Computed values

yttrium scandium oxide Y3ScO6 in Ibca, no. 73 by r²SCAN → modulus of rigidity 70 GPa, modulus of elasticity in tension 182 GPa